AlAs2Ga2Sb (space group Cm, No. 8) was studied in PET-OMat-S (machine-learned potential), where its bulk modulus B0 equals 56 GPa.

Within SevenNet-l3i5 (machine-learned potential), Co at the Mn position in Hf2Mn (space group Fd-3m, No. 227) (1 in 8) is found to have a substitution energy of -0.27 eV.

Within SevenNet-l3i5 (machine-learned potential), B4CoFe2Ni (space group Pm, No. 6) is found to have a shear modulus (VRH average) of 85.91 GPa and a VRH Young's modulus of 229.3 GPa.

the Li2Sn5 (100) surface (space group P4/mbm, No. 127) (5.1 Å film) was studied in DFT-PBEsol, where its average nearest-neighbour interatomic distance equals 2.907 Å, its slab thickness between the outermost nuclei equals 2.661 Å and its smallest interatomic separation equals 2.854 Å.

Within DFT-PBEsol, BaSrC4N4S4 (space group C2) is found to have a CBM effective mass of 1.85 m0.

the Co2HfSi2W (010) surface (space group Pmc2_1, No. 26) (14.1 Å film) was studied in AM05 (remark: doubtful: it includes the strain energy of another functional's geometry), where its surface energy σ equals 3.26 J m⁻².

In experiments on SnSe (Pnma), the work function is 3.9 eV. the NaCl-type tin monoselenide (110) surface (6.3 Å film) was studied in WC, where its electron work function equals 4.12 eV.

Within HSE06@PBE, the germanium (001) surface (space group Cmcm, No. 63) (13.2 Å film, hydrogen-capped) (remark: doubtful: the k-points may have missed a band edge, or a crossing of bands) is found to have a computed band gap of 0.86 eV.

Ge3Sn (space group P3m1, No. 156) was studied in DFT-PBE, where its E_f equals 0.05 eV/atom.

A neutral vacant Te site in Mo2S2SeTe (space group P3m1, No. 156) (24-atom cell) was studied in DFT (LDA), where its computed gap between the highest occupied and lowest unoccupied levels equals 0.000 eV.

A neutral vacant Mo site (site 2 of 2) in MoN2Nb (space group P3m1, No. 156) (32-atom cell) was studied in optB88-vdW, where its D(E) averaged from about 0.4 eV below to about 0.4 eV above EF equals 0.358 states/eV per atom.

ThAl2 (space group P6/mmm) was studied in LDA (VWN), where its D(E) averaged from about 0.2 eV below to about 0.2 eV above EF equals 0.247 states/eV per atom and its Fermi-surface average of vF equals 4.054 10⁵ m/s.